DFT results

Tl2SrMgF6 (space group C2/m)
functional: DFT-r2SCAN
electron band mass: 0.49 mₑ

tetragonal Tl2AsCl5 (space group I4mm)
functional: r2SCAN shifted to the HSE06 gap+SOC
static index of refraction (electronic only): 2.11
electronic contribution to the dielectric constant: 4.46
refractive index n (λ = 589 nm): 2.20
Δn(λ → ∞): 0.143
birefringence (λ = 589 nm): 0.173
Abbe number (νd): 17